Calculated properties

Task: estimate the DFT-PBE result for CuCo2S4 in Fd-3m (-0.8% biaxial strain in the (001) plane).
Answer: density 4.872 g/cm³, mean distance to the nearest neighbour 2.247 Å, shortest distance from S to its first shell of neighbours 2.245 Å, longest distance from S to its first shell of neighbours 2.257 Å and strain normal to the (001) plane 0.724 %
Measurements on unstrained CuCo2S4 (carrollite, Fd-3m) find a density of 4.83 g/cm³.

Task: estimate the rev-vdW-DF2 result for WZrS2Se2 in P3m1.
Answer: density 6.424 g/cm³, mean distance to the nearest neighbour 2.536 Å, lattice constant a 3.497 Å, lattice constant c 12.13 Å and mean distance from the Zr site to its 6 nearest neighbours 2.596 Å

Task: estimate the DFT-PBE result for TaNiSi4 in F222.
Answer: density 6.992 g/cm³, mean distance to the nearest neighbour 2.592 Å, lattice constant a 4.597 Å, lattice constant b 8.088 Å, lattice constant c 8.994 Å and mean distance from the Ta site to its 10 nearest neighbours 2.658 Å

Task: estimate the DFT (r2SCAN) result for ZrTi2N3 in C2/m (C2/m order).
Answer: density 6.078 g/cm³, mean distance to the nearest neighbour 2.144 Å, lattice constant a 5.355 Å, lattice constant b 9.281 Å, lattice constant c 5.341 Å and β of the conventional cell 109.5 °

Task: estimate the DFT-PBEsol result for L12 AuCu3.
Answer: density 12.62 g/cm³, mean distance to the nearest neighbour 2.622 Å, lattice constant a 3.709 Å and mean distance from the Au site to its 12 nearest neighbours 2.622 Å
In experiments on it, a = 3.753 Å (auricupride, synthetic).

Q: What does DFT-PBE give for LaGa3B4O12 in R32?
A: The density is 4.722 g/cm³, the mean distance to the nearest neighbour is 1.521 Å, the lattice constant a is 9.620 Å, the lattice constant c is 7.677 Å and the mean distance from the Ga site to its 6 nearest neighbours is 2.014 Å.

Q: What does DFT (r2SCAN) give for CuRhAs in P-62m?
A: The density is 9.327 g/cm³, the mean distance to the nearest neighbour is 2.494 Å, the lattice constant a is 6.468 Å, the lattice constant c is 3.559 Å and the mean distance from the Cu site to its 11 nearest neighbours is 2.769 Å.

Q: What does DFT-PBEsol give for hcp Mn in P63/mmc?
A: The density is 8.843 g/cm³, the mean distance to the nearest neighbour is 2.435 Å, the lattice constant a is 2.452 Å, the lattice constant c is 3.963 Å and the shortest distance from Mn to another atom is 2.435 Å.
Measurements on Mn (α, I-43m) find a density of 7.43 g/cm³ (298 K).

Q: What does DFT (LDA) give for K3Sb in P63/mmc?
A: The density is 2.529 g/cm³, the mean distance to the nearest neighbour is 3.439 Å, the lattice constant a is 5.893 Å, the lattice constant c is 10.44 Å and the mean distance from the Sb site to its 5 nearest neighbours is 3.432 Å.
When it is measured, the density is 2.35 g/cm³ (Na3As type) and a = 6.025, c = 10.693 Å (Na3As type).

Q: What does r²SCAN+D3(BJ) give for ordered MoS0.5SeTe0.5 in P3m1?
A: The density is 6.770 g/cm³, the mean distance to the nearest neighbour is 2.523 Å, the lattice constant a is 3.322 Å, the lattice constant c is 13.08 Å and the mean distance from the Mo site to its 6 nearest neighbours is 2.547 Å.

Q: What does DFT-PBE give for BeZn2S2Te in Imm2?
A: The density is 4.372 g/cm³, the mean distance to the nearest neighbour is 2.328 Å, the lattice constant a is 3.875 Å, the lattice constant b is 3.919 Å, the lattice constant c is 16.58 Å and the mean distance from the Be site to its 4 nearest neighbours is 2.323 Å.

Task: estimate the DFT-PBEsol result for W2Co in Fmmm.
Answer: density 17.20 g/cm³, mean distance to the nearest neighbour 2.536 Å, lattice constant a 3.532 Å, lattice constant b 3.955 Å, lattice constant c 11.80 Å and mean distance from the W site to its 8 nearest neighbours 2.632 Å

Q: What does DFT-PBEsol give for rock-salt ZrN in Fm-3m (+1.5% uniaxial strain along [001])?
A: The density is 7.323 g/cm³, the mean distance to the nearest neighbour is 2.272 Å, the shortest distance from N to its first shell of neighbours is 2.272 Å, the longest distance from N to its first shell of neighbours is 2.312 Å and the mean transverse strain is -0.238 %.
Measurements on unstrained ZrN (Fm-3m) find a density of 7.32 g/cm³ (theoretical density).

Task: estimate the DFT (LDA) result for ordered Sc0.5Al0.5N in Imma.
Answer: density 4.307 g/cm³, mean distance to the nearest neighbour 2.094 Å, lattice constant a 6.035 Å, lattice constant b 8.496 Å and lattice constant c 6.013 Å

Task: estimate the DFT-PBE result for GeIn2S2Te2 in Imm2.
Answer: density 5.502 g/cm³, mean distance to the nearest neighbour 2.619 Å, lattice constant a 5.594 Å, lattice constant b 6.002 Å, lattice constant c 11.18 Å and mean distance from the In site to its first shell of neighbours 2.862 Å

Task: estimate the DFT-PBE result for PbCd2SSe2 in Imm2.
Answer: density 5.398 g/cm³, mean distance to the nearest neighbour 2.662 Å, lattice constant a 4.454 Å, lattice constant b 13.44 Å, lattice constant c 6.392 Å and mean distance from the Pb site to its 4 nearest neighbours 2.922 Å